Within PBEsol, the Pd-Pt-Al compound Pd5Pt7Al4 in Amm2 is found to have an average distance from Pd to its 12 nearest neighbors of 2.743 Å.

Within PBEsol, the Fe-Co-Pd-Pt compound Fe2Co4Pd3Pt3 in Cm is found to have an average distance from Pd to its 12 nearest neighbors of 2.682 Å and an average distance from Pt to its 12 nearest neighbors of 2.680 Å.

the Pd-Pt-In compound Pd6Pt2In in Immm was studied in r2SCAN, where its average distance from Pd to its 12 nearest neighbors equals 2.793 Å.

Ag2Pd4Al in P1 was studied in r2SCAN, where its average distance from Pd to its 12 nearest neighbors equals 2.791 Å.

the Co-Pd compound Co5Pd3 in Amm2 was studied in PBEsol, where its average distance from Pd to its 12 nearest neighbors equals 2.593 Å.

Mg2AgPd3Zn2 in Fmmm was studied in PBEsol, where its average distance from Pd to its 12 nearest neighbors equals 2.771 Å.

the Y-Ti-Cu-Pd compound YTiCu3Pd3 in Pm was studied in r2SCAN, where its average distance from Pd to its 12 nearest neighbors equals 2.779 Å and its average distance from Cu to its 12 nearest neighbors equals 2.792 Å.

the Sc-Pd-Zn compound Sc2Pd4Zn3 in C2/m was studied in r2SCAN, where its average distance from Pd to its 12 nearest neighbors equals 2.812 Å.

Within PBEsol, Pd3Au3InSb in Pm is found to have an average distance from Pd to its 12 nearest neighbors of 2.884 Å and an average distance from Au to its 12 nearest neighbors of 2.892 Å.

Within r2SCAN, the Ni-Pd-In-Sn compound Ni4Pd2InSn in Amm2 is found to have an average distance from Pd to its 12 nearest neighbors of 2.696 Å.

Within r2SCAN, the W-Pd-Au compound WPd2Au2 in Cm is found to have an average distance from Pd to its 12 nearest neighbors of 2.821 Å and an average distance from Au to its 12 nearest neighbors of 2.830 Å.

palladium platinum telluride (PdPt4Te) in Cm was studied in PBEsol, where its average distance from Pd to its 12 nearest neighbors equals 2.884 Å and its average distance from Pt to its 12 nearest neighbors equals 2.878 Å.

the Rh-Pd-Pt compound RhPd6Pt2 in Immm was studied in r2SCAN, where its average distance from Pd to its 12 nearest neighbors equals 2.759 Å.

FePd2Mn3Ni9 in Imm2 was studied in PBEsol, where its average distance from Pd to its 12 nearest neighbors equals 2.565 Å.

Within r2SCAN, the Pd-Sn compound Pd8Sn3 in C2/m is found to have an average distance from Pd to its 12 nearest neighbors of 2.846 Å.

the Ir-Ni-Pd compound Ir4Ni2Pd3 in Immm was studied in r2SCAN, where its average distance from Pd to its 12 nearest neighbors equals 2.693 Å.